Calculated properties

At the PBEsol level, lead sesquioxide [P2₁/c] (+3% [100] uniaxial strain) shows a ΔE vs. the undeformed cell of 4.584 meV atom⁻¹ and a uniaxial stress (+ tensile, − compressive) of 3.134 GPa.

At the PET-OMAD-S (machine-learned potential) level, Cd₂MgS₃ [P3m1] (+3.6% equibiaxial strain in (0001), other strain components zero) shows a ΔE vs. the undeformed cell of 24.14 meV atom⁻¹ and a mean in-plane normal stress in the tension-positive convention of 4.193 GPa.

According to MACE-MPA-0 (machine-learned potential), CuAsS [P3̄m1] (-0.8% (101̄0) biaxial strain) has a ΔE vs. the undeformed cell of 0.871 meV atom⁻¹ and a mean in-plane normal stress in the tension-positive convention of -0.880 GPa.

At the PET-MAD-S 1.6 (machine-learned potential) level, rock-salt ScS [Fm-3m] (-2.25% uniaxial strain along [001]) shows a ΔE vs. the undeformed cell of 7.142 meV atom⁻¹ and a uniaxial stress (+ tensile, − compressive) of -5.982 GPa.

At the PBEsol level, TaAs [I41md] (+1% uniaxial strain along [001]) shows a ΔE vs. the undeformed cell of 0.943 meV atom⁻¹ and a uniaxial stress (+ tensile, − compressive) of 1.666 GPa.

At the LDA level, GaBP₂ [P4̄m2] (+1.2% (110) biaxial strain) shows a ΔE vs. the undeformed cell of 3.157 meV atom⁻¹ and a mean in-plane normal stress in the tension-positive convention of 2.726 GPa.

According to r2SCAN+D3(BJ)-ATM, AuLa₂LiO₂Se₂ [P4̄m2] (+2.4% equibiaxial strain in (001), other strain components zero) has a ΔE vs. the undeformed cell of 12.85 meV atom⁻¹ and a mean in-plane normal stress in the tension-positive convention of 4.240 GPa.

At the r2SCAN level, delafossite copper aluminum oxide [R3̄m] (+1.6% [112̄0] uniaxial strain) shows a ΔE vs. the undeformed cell of 2.203 meV atom⁻¹ and a uniaxial stress (+ tensile, − compressive) of 4.394 GPa.

At the PET-OMAD-S (machine-learned potential) level, B1 magnesium selenide (+3.6% axial strain along [001] at fixed cross-section) shows a ΔE vs. the undeformed cell of 8.727 meV atom⁻¹ and a uniaxial stress (+ tensile, − compressive) of 3.564 GPa.

According to PET-OMAD-S (machine-learned potential), Ge₃Si₅ [R3m] (+0.8% [0001] uniaxial strain) has a ΔE vs. the undeformed cell of 0.556 meV atom⁻¹ and a uniaxial stress (+ tensile, − compressive) of 1.086 GPa.

At the r2SCAN level, Zn₃Mg₂Se₄Te [R3m] (-3.6% [11̄00] uniaxial strain) shows a ΔE vs. the undeformed cell of 6.543 meV atom⁻¹ and a uniaxial stress (+ tensile, − compressive) of -2.230 GPa.

According to r2SCAN+SOC, TaRu5Si4 [P4/mmm] (-1.5% biaxial strain in the (110) plane) (remark: doubtful) has a ΔE vs. the undeformed cell of 7.380 meV atom⁻¹.